Simulation summary

At the DFT-r2SCAN level, F substituting for O (F_O) (site 3 of 5) in Nb₃HfO₈ (Immm) (1 out of 16) shows a density of states N(E) averaged over approximately EF ± 0.4 eV of 0.271 states/eV per atom.
At the revPBE level, a neutral C-on-Si antisite defect (C_Si) (site 5 of 5) in Si₅C₃Ge₂ (R3m) (30 atoms per supercell) shows a density of states N(E) averaged over approximately EF ± 0.4 eV of 0.208 states/eV per atom.
According to DFT-PBEsol, a neutral interstitial Cu atom (Cuᵢ) in Hf₄ZrSe₉Te (P3m1) (45 atoms per supercell) has a density of states N(E) averaged over approximately EF ± 0.4 eV of 0.169 states/eV per atom.
At the DFT-PBEsol level, In₃GaAsN₃ (Pm) shows a density of states N(E) averaged over approximately EF ± 0.4 eV of 0.099 states/eV per atom and an enthalpy of mixing ΔH_mix from the Pm end members In₃GaN₄ and In₃GaAs₄ of 190.6 meV atom⁻¹.
At the DFT (LDA) level, NbSeTe (P3m1) (remark: doubtful) shows a density of states N(E) averaged over approximately EF ± 0.4 eV of 0.753 states/eV per atom.
According to DFT-r2SCAN, a neutral C interstitial in TaW3Si8 (P4/mmm) (24-atom cell) has a density of states N(E) averaged over approximately EF ± 0.4 eV of 0.238 states/eV per atom.
According to DFT-PBE, a neutral interstitial B atom (Bᵢ) in FeB-type TiSi (32 atoms per supercell) has a density of states N(E) averaged over approximately EF ± 0.4 eV of 0.441 states/eV per atom.
At the DFT-PBE level, a neutral Si-on-Pt antisite in PtPdNi2Si4 (Pm) (32-atom cell) shows a density of states N(E) averaged over approximately EF ± 0.4 eV of 0.351 states/eV per atom.